DFT results

rhombohedral ordered Mg0.5Zn0.5Te0.5Se0.5 (R3m), F_Te
functional: r2SCAN+rVV10 with HSE06 band edges
(1+/1-) thermodynamic transition level above the valence band edge: 1.52 eV
(1+/1-) thermodynamic transition level below the conduction band edge: 1.01 eV